{"compound": "LiHS", "space_group": "Ama2", "method": "PBEsol", "enthalpy of formation [eV atom⁻¹]": -0.79, "experiment": "LiHS (phase not stated): formation enthalpy = -254.4 kJ/mol"}
{"compound": "Sc2S", "space_group": "P-3m1", "method": "MACE-MPA-0 (machine-learned potential)", "enthalpy of formation [eV atom⁻¹]": -1.24}
{"compound": "Ti2Ni2GeSi", "space_group": "R3m", "method": "SevenNet-l3i5 (machine-learned potential)", "enthalpy of formation [eV atom⁻¹]": -0.75}
{"compound": "Ga2Al3PBi4", "space_group": "R3m", "method": "WC", "remark": "doubtful: it includes the strain energy of another functional's geometry", "enthalpy of formation [eV atom⁻¹]": 0.02}
{"compound": "TlSnGaF6", "space_group": "P3", "method": "HSE06", "remark": "doubtful: it includes the strain energy of another functional's geometry", "enthalpy of formation [eV atom⁻¹]": -2.39}
{"compound": "Cu2ZnSiSe2Te2", "space_group": "Fmm2", "method": "PET-OMAD-S (machine-learned potential)", "enthalpy of formation [eV atom⁻¹]": -0.24}
{"compound": "Cd3BiBr2Cl", "space_group": "Pm", "method": "PET-OMAD-S (machine-learned potential)", "enthalpy of formation [eV atom⁻¹]": -0.55}
{"compound": "Mg5PdGa", "space_group": "P4/mmm", "method": "PET-MAD-S 1.6 (machine-learned potential)", "enthalpy of formation [eV atom⁻¹]": -0.27}
{"compound": "Pt3IrSi2", "space_group": "P-4m2", "method": "r2SCAN", "enthalpy of formation [eV atom⁻¹]": -0.79}
{"compound": "LuSnSbTe4", "space_group": "R3m", "method": "r2SCAN", "remark": "doubtful: it includes the strain energy of another functional's geometry", "enthalpy of formation [eV atom⁻¹]": -0.66}
{"compound": "MgZnSi", "space_group": "P-62m", "method": "r2SCAN-L", "enthalpy of formation [eV atom⁻¹]": 0.08}
{"compound": "SrAg2SiS3Se", "space_group": "P1", "method": "PBEsol", "enthalpy of formation [eV atom⁻¹]": -0.85}
{"compound": "Mg3Hf2ZrPd6", "space_group": "Immm", "method": "HSE06", "enthalpy of formation [eV atom⁻¹]": -0.82}
{"compound": "NaFeI4", "space_group": "I-4", "method": "HSE06", "remark": "not the ground state; doubtful: it includes the strain energy of another functional's geometry", "enthalpy of formation [eV atom⁻¹]": -0.84}
{"compound": "CoRu3Ni4", "space_group": "P4/mmm", "method": "r2SCAN", "remark": "doubtful: the cell isn't fully relaxed", "enthalpy of formation [eV atom⁻¹]": 0.16}
{"compound": "InAl5AsSb5", "space_group": "P3m1", "method": "r2SCAN", "enthalpy of formation [eV atom⁻¹]": -0.30}